First-principles data

With PET-MAD, on a structure that it relaxed and DFT didn't, we obtain for ZrRhSi(101) (space group Pnma, orthorhombic) an energy of adsorption of COOH from a machine-learning force field (MLFF) at the MLFF-relaxed geometry of -3.19 eV, an energy of adsorption of HCOO from a machine-learning force field (MLFF) at the MLFF-relaxed geometry of -4.04 eV and a ΔE_ads(COOH) − ΔE_ads(HCOO) (MLIP energies, MLIP-optimized structure) of 0.86 eV. Calculations on the (101) surface of MgPtSi (space group Pnma) with PET-MAD, on a structure that it relaxed and DFT didn't yield an energy of adsorption of COOH from a machine-learning force field (MLFF) at the MLFF-relaxed geometry of -2.07 eV, an energy of adsorption of HCOO from a machine-learning force field (MLFF) at the MLFF-relaxed geometry of -3.41 eV and a ΔE_ads(COOH) − ΔE_ads(HCOO) (MLIP energies, MLIP-optimized structure) of 1.34 eV. With PET-MAD, on a structure that it relaxed and DFT didn't, we obtain for PtInSi(0001) (space group R-3m, rhombohedral) an energy of adsorption of COOH from a machine-learning force field (MLFF) at the MLFF-relaxed geometry of -0.62 eV, an energy of adsorption of HCOO from a machine-learning force field (MLFF) at the MLFF-relaxed geometry of -1.80 eV and a ΔE_ads(COOH) − ΔE_ads(HCOO) (MLIP energies, MLIP-optimized structure) of 1.19 eV.